DFT results

Within r2SCAN, a C_O center in m-HfO₂ (O site, CN = 3 (Hf), d_avg = 2.08 Å, M = 0 μB (q = +6), 1 μB (q = +5)) (remark: it has rearranged away from the named sites; one charge is never the lowest (negative U); an unsure charge correction; other motions may carry the capture; such barriers missed their lab check, and real ones can be far lower) is found to have a Marcus capture barrier (electron capture at charge +6) of 0.11 eV.